{"compound": "ordered Mg0.5Cd0.5S0.25Se0.75", "space_group": "P3m1, #156", "method": "DFT (PBEsol)", "remark": "doubtful", "static dielectric constant": 8.7}
{"compound": "ordered In0.5Ga0.5S0.5Te0.5", "space_group": "P-3m1, #164", "system": "(0001) plane strained biaxially by -1.5%", "method": "r2SCAN+D3(BJ)", "energy relative to the unstrained cell [meV/atom]": 3.545, "mean in-plane stress, positive in tension [GPa]": -1.388}
{"compound": "HgGaBr4", "space_group": "P-1", "system": "at 4.5 GPa", "method": "evGW0@PBEsol", "computed band gap [eV]": 4.00}
{"compound": "Al7N2P4As", "space_group": "R3m, #160", "system": "in the Ga7N2P4As lattice", "method": "DFT (r2SCAN)", "remark": "without LO-TO splitting", "highest zone-center phonon frequency [cm-1]": 733}